Simulation summary

Ag16Hg8Sn7WSe8S24 [#8]
functional: r2SCAN+rVV10
shear modulus of elasticity: 11 GPa
Young's modulus (Y): 32 GPa

Ni3Ir2 [I4/mmm]
functional: DFT-r2SCAN
shear modulus of elasticity: 127 GPa
Young's modulus (Y): 329 GPa